Compound, Symmetry, Theory, Result
monoclinic Ca3Zn3Si, C2/m, r²SCAN, interband ε2 (0.5 eV) 46; interband ε2 (0.75 eV) 27; interband ε2 (1 eV) 30; interband ε2 (1.25 eV) 24; interband ε2 (1.5 eV) 17; interband ε2 (2 eV) 15
monoclinic K4Ac3CdO8, C2/m, HSE06, calculated band gap 0.11 eV